Simulation summary

r2SCAN run on monoclinic Ir2SnPb7 [Cm, No. 8] finished: d_min(Sn–first shell) = 2.715 angstrom, largest Sn–ligand distance in the first coordination shell = 2.715 angstrom
HSE06 run on monoclinic YCuSnS3 [P2_1/m, No. 11] finished: d_min(Sn–first shell) = 2.679 angstrom, largest Sn–ligand distance in the first coordination shell = 2.691 angstrom
r2SCAN+D3(BJ) run on monoclinic TiSnS2Se2 [Cm, No. 8] finished: d_min(Sn–first shell) = 2.568 angstrom, largest Sn–ligand distance in the first coordination shell = 2.694 angstrom
r2SCAN+rVV10 run on monoclinic SnMoSe4 [Cm, No. 8] finished: d_min(Sn–first shell) = 2.749 angstrom, largest Sn–ligand distance in the first coordination shell = 2.897 angstrom
r2SCAN+rVV10 run on Sn6H18F2N2Pd [C2/m] finished: d_min(Sn–first shell) = 1.702 angstrom, largest Sn–ligand distance in the first coordination shell = 1.717 angstrom
r2SCAN run on hexagonal Ag2PbSnO4 [P-6m2, No. 187] (remark: doubtful) finished: d_min(Sn–first shell) = 1.946 angstrom, largest Sn–ligand distance in the first coordination shell = 1.946 angstrom